Compound  System  Functional  Remark  Result
metathesis reaction Rh(CH2CHCH2)3 + BH3 → RhH(CH2CHCH2)2 + BH2CH2CHCH2 in the gas phase  -  transition-state theory with Eckart tunneling on r2SCAN-D4//ωB97X-D3(BJ)  not checked against measurements; a lower saddle may exist; overstated, as the saddle lies below the reactants  log10 k at 100 °C (high-pressure limit, k in cm³ molecule⁻¹ s⁻¹) -14.8; log10 k at 200 °C (high-pressure limit, k in cm³ molecule⁻¹ s⁻¹) -14.6; log10 k at 300 °C (high-pressure limit, k in cm³ molecule⁻¹ s⁻¹) -14.5; log10 k at 400 °C (high-pressure limit, k in cm³ molecule⁻¹ s⁻¹) -14.4
reaction of MoO2Cl2 with CH3OH to form MoO2(CH3O)Cl and HCl in the gas phase  -  transition-state theory with Eckart tunneling on ωB97M-V//ωB97X-D3(BJ)  this method missed its lab check on rates  log10 k at 100 °C (high-pressure limit, k in cm³ molecule⁻¹ s⁻¹) -18.4; log10 k at 200 °C (high-pressure limit, k in cm³ molecule⁻¹ s⁻¹) -17.5; log10 k at 300 °C (high-pressure limit, k in cm³ molecule⁻¹ s⁻¹) -16.9; log10 k at 400 °C (high-pressure limit, k in cm³ molecule⁻¹ s⁻¹) -16.5
gas-phase reaction Hf(CH3)2Cp2 + cyclo[OSiH2OSiH2] → Hf(OSiH2OSiH2CH3)(CH3)Cp2  second reactant: a molecular model of a siloxane ring of two Si; surface modeled: silica  transition-state theory with Eckart tunneling on r2SCAN-D4//ωB97X-D3(BJ)  not checked against measurements; overstated, as the saddle lies below the reactants  log10 k at 100 °C (high-pressure limit, k in cm³ molecule⁻¹ s⁻¹) -18.3; log10 k at 200 °C (high-pressure limit, k in cm³ molecule⁻¹ s⁻¹) -17.9; log10 k at 300 °C (high-pressure limit, k in cm³ molecule⁻¹ s⁻¹) -17.7; log10 k at 400 °C (high-pressure limit, k in cm³ molecule⁻¹ s⁻¹) -17.4
metathesis reaction HfCl4 + Zn(C2H5)2 → Hf(C2H5)Cl3 + Zn(C2H5)Cl in the gas phase  -  transition-state theory with Eckart tunneling on r2SCAN-D4//ωB97X-D3(BJ)  not checked against measurements; part of the path wasn't followed, so the barrier may be higher; overstated, as the saddle lies below the reactants  log10 k at 100 °C (high-pressure limit, k in cm³ molecule⁻¹ s⁻¹) -13.2; log10 k at 200 °C (high-pressure limit, k in cm³ molecule⁻¹ s⁻¹) -13.7; log10 k at 300 °C (high-pressure limit, k in cm³ molecule⁻¹ s⁻¹) -14.0; log10 k at 400 °C (high-pressure limit, k in cm³ molecule⁻¹ s⁻¹) -14.2
the gas-phase abstraction Nb(CH3)3Cl2 + H → Nb(CH3)3Cl + HCl  -  transition-state theory with Eckart tunneling on PBE0-D3(BJ)//ωB97X-D3(BJ)  not checked against measurements  log10 k at 100 °C (high-pressure limit, k in cm³ molecule⁻¹ s⁻¹) -11.8; log10 k at 200 °C (high-pressure limit, k in cm³ molecule⁻¹ s⁻¹) -11.4; log10 k at 300 °C (high-pressure limit, k in cm³ molecule⁻¹ s⁻¹) -11.2; log10 k at 400 °C (high-pressure limit, k in cm³ molecule⁻¹ s⁻¹) -11.0
the gas-phase protolysis NbCl5 + N2H4 → Nb(NH2NH)Cl4 + HCl  -  transition-state theory with Eckart tunneling on ωB97M-V//ωB97X-D3(BJ)  this method missed its lab check on rates; overstated, as the saddle lies below the reactants  log10 k at 100 °C (high-pressure limit, k in cm³ molecule⁻¹ s⁻¹) -13.2; log10 k at 200 °C (high-pressure limit, k in cm³ molecule⁻¹ s⁻¹) -13.6; log10 k at 300 °C (high-pressure limit, k in cm³ molecule⁻¹ s⁻¹) -13.9; log10 k at 400 °C (high-pressure limit, k in cm³ molecule⁻¹ s⁻¹) -14.1
gas-phase reaction MoH2Cp2 + Si(OH)(OSiH3)3 → MoH(OSi(OSiH3)3)Cp2 + H2  second reactant: a molecular model of a lone silanol; surface modeled: silica  transition-state theory with Eckart tunneling on ωB97M-V//ωB97X-D3(BJ)  not checked against measurements  log10 k at 100 °C (high-pressure limit, k in cm³ molecule⁻¹ s⁻¹) -37.1; log10 k at 200 °C (high-pressure limit, k in cm³ molecule⁻¹ s⁻¹) -32.7; log10 k at 300 °C (high-pressure limit, k in cm³ molecule⁻¹ s⁻¹) -29.8; log10 k at 400 °C (high-pressure limit, k in cm³ molecule⁻¹ s⁻¹) -27.8
gas-phase reaction WF6 + cyclo[NHSiH2NHSiH2] → W(NHSiH2NHSiH2F)F5  second reactant: a molecular model of a silazane ring of two Si; surface modeled: silicon nitride  transition-state theory with Eckart tunneling on ωB97M-V//ωB97X-D3(BJ)  not checked against measurements; a structure keeps a stray imaginary mode; overstated, as the saddle lies below the reactants  log10 k at 100 °C (high-pressure limit, k in cm³ molecule⁻¹ s⁻¹) -15.3; log10 k at 200 °C (high-pressure limit, k in cm³ molecule⁻¹ s⁻¹) -15.3; log10 k at 300 °C (high-pressure limit, k in cm³ molecule⁻¹ s⁻¹) -15.3; log10 k at 400 °C (high-pressure limit, k in cm³ molecule⁻¹ s⁻¹) -15.2
the gas-phase reaction Si(CH3)3(N(CH3)2) + Si(CH3)(OSiH3)3 → Si(CH3)4 + Si(OSiH3)3(N(CH3)2)  second reactant: a molecular model of a methyl; surface modeled: a low-k organosilicate  transition-state theory with Eckart tunneling on ωB97M-V//ωB97X-D3(BJ)  not checked against measurements  log10 k at 100 °C (high-pressure limit, k in cm³ molecule⁻¹ s⁻¹) -49.5; log10 k at 200 °C (high-pressure limit, k in cm³ molecule⁻¹ s⁻¹) -42.9; log10 k at 300 °C (high-pressure limit, k in cm³ molecule⁻¹ s⁻¹) -38.6; log10 k at 400 °C (high-pressure limit, k in cm³ molecule⁻¹ s⁻¹) -35.5
gas-phase oxidative addition MoCp2 + H2 → MoH2Cp2  -  transition-state theory with Eckart tunneling on ωB97M-V//ωB97X-D3(BJ)  this method missed its lab check on rates; needs a change of spin, so may be far slower; may be far slower at low pressure; a path in another spin may be far faster  log10 of the high-pressure-limit rate constant (cm³ molecule⁻¹ s⁻¹) for the triplet pathway at 100 °C -23.1; log10 of the high-pressure-limit rate constant (cm³ molecule⁻¹ s⁻¹) for the triplet pathway at 200 °C -20.6; log10 of the high-pressure-limit rate constant (cm³ molecule⁻¹ s⁻¹) for the triplet pathway at 300 °C -18.9; log10 of the high-pressure-limit rate constant (cm³ molecule⁻¹ s⁻¹) for the triplet pathway at 400 °C -17.6
the gas-phase ligand exchange WH2Cp2 + AlH3 → WH3Cp + AlH2Cp  -  transition-state theory with Eckart tunneling on ωB97M-V//ωB97X-D3(BJ)  not checked against measurements; in ωB97M-V at 300 °C it's limited by the products' separation, so only an upper bound; a ground state's spin is unsure; one step's saddle wasn't found in DFT; needs a change of spin, so may be far slower; strong spin-orbit coupling is left out  log10 of the high-pressure-limit rate constant (cm³ molecule⁻¹ s⁻¹) for the singlet pathway at 100 °C -38.4; log10 of the high-pressure-limit rate constant (cm³ molecule⁻¹ s⁻¹) for the singlet pathway at 200 °C -31.2; log10 of the high-pressure-limit rate constant (cm³ molecule⁻¹ s⁻¹) for the singlet pathway at 300 °C -26.6; log10 of the high-pressure-limit rate constant (cm³ molecule⁻¹ s⁻¹) for the singlet pathway at 400 °C -23.3
silyl-transfer reaction MoO2F2 + SiHCl3 → MoO2(SiCl3)F + HF in the gas phase  -  transition-state theory with Eckart tunneling on CCSD(T)//ωB97X-D3(BJ)  not checked against measurements; its basis overbinds saddles with such heavy atoms, so the barrier is probably too low  log10 k at 100 °C (high-pressure limit, k in cm³ molecule⁻¹ s⁻¹) -39.5; log10 k at 200 °C (high-pressure limit, k in cm³ molecule⁻¹ s⁻¹) -34.3; log10 k at 300 °C (high-pressure limit, k in cm³ molecule⁻¹ s⁻¹) -30.8; log10 k at 400 °C (high-pressure limit, k in cm³ molecule⁻¹ s⁻¹) -28.3
oxidative addition reaction Ir(CH2CHCH2)(CO)2 + Si2H6 → Ir(CH2CHCH2)(SiH3)2(CO)2 in the gas phase  -  transition-state theory with Eckart tunneling on PBE0-D3(BJ)//ωB97X-D3(BJ)  the same calculation in ωB97M-V missed its lab check on rates; may be far slower at low pressure  log10 k at 100 °C (high-pressure limit, k in cm³ molecule⁻¹ s⁻¹) -18.2; log10 k at 200 °C (high-pressure limit, k in cm³ molecule⁻¹ s⁻¹) -17.5; log10 k at 300 °C (high-pressure limit, k in cm³ molecule⁻¹ s⁻¹) -17.0; log10 k at 400 °C (high-pressure limit, k in cm³ molecule⁻¹ s⁻¹) -16.7
reaction of BBr3 with N2H4 to form BBr2NHNH2 and HBr in the gas phase  -  transition-state theory with Eckart tunneling on r2SCAN-D4//ωB97X-D3(BJ)  the same calculation in ωB97M-V missed its lab check on rates; overstated, as the saddle lies below the reactants  log10 k at 100 °C (high-pressure limit, k in cm³ molecule⁻¹ s⁻¹) -10.2; log10 k at 200 °C (high-pressure limit, k in cm³ molecule⁻¹ s⁻¹) -11.0; log10 k at 300 °C (high-pressure limit, k in cm³ molecule⁻¹ s⁻¹) -11.6; log10 k at 400 °C (high-pressure limit, k in cm³ molecule⁻¹ s⁻¹) -11.9
reaction of AlH(CH3)2 with H2O2 to form Al(CH3)2(OOH) and H2 in the gas phase  -  transition-state theory with Eckart tunneling on ωB97M-V//ωB97X-D3(BJ)  this method missed its lab check on rates; overstated, as the saddle lies below the reactants  log10 k at 100 °C (high-pressure limit, k in cm³ molecule⁻¹ s⁻¹) -11.6; log10 k at 200 °C (high-pressure limit, k in cm³ molecule⁻¹ s⁻¹) -12.1; log10 k at 300 °C (high-pressure limit, k in cm³ molecule⁻¹ s⁻¹) -12.4; log10 k at 400 °C (high-pressure limit, k in cm³ molecule⁻¹ s⁻¹) -12.5
metathesis reaction ReF6 + Al(CH3)3 → Re(CH3)F5 + Al(CH3)2F in the gas phase  -  transition-state theory with Eckart tunneling on PW6B95-D3(BJ)//ωB97X-D3(BJ)  not checked against measurements; strong spin-orbit coupling is left out  log10 k at 100 °C (high-pressure limit, k in cm³ molecule⁻¹ s⁻¹) -17.0; log10 k at 200 °C (high-pressure limit, k in cm³ molecule⁻¹ s⁻¹) -16.6; log10 k at 300 °C (high-pressure limit, k in cm³ molecule⁻¹ s⁻¹) -16.2; log10 k at 400 °C (high-pressure limit, k in cm³ molecule⁻¹ s⁻¹) -16.0